rhombohedral BaMg₂Au(11-20) slab (#160), 9.6 Å thick film | r2SCAN | average nearest-neighbor distance ⟨d_NN⟩ 2.884 Å | film thickness (nucleus to nucleus) 7.769 Å | shortest nearest-neighbor distance 2.666 Å
TiPt₄, (001)-oriented slab, ~14 Å thick, indexed on the ordered crystal's axes, outermost Pt replaced by Ir | PBEsol | average nearest-neighbor distance ⟨d_NN⟩ 2.634 Å | out-of-plane distance between the outermost atoms 12.22 Å | distance from a substituent to the closest unsubstituted atom of the slab 2.603 Å